[HSE06+SOC] Y3NTe3 [P2_1/c, monoclinic]: intrinsic carrier density at 900 K = 4e+15 cm^-3
[DFT (r2SCAN)] Al2ZnSiO6 [C2/c, monoclinic], T/K = 300: κL,a = 7.8 W/(m·K), b-direction phonon thermal conductivity kph = 3.0 W/(m·K), c-axis lattice thermal conductivity = 5.2 W/(m·K)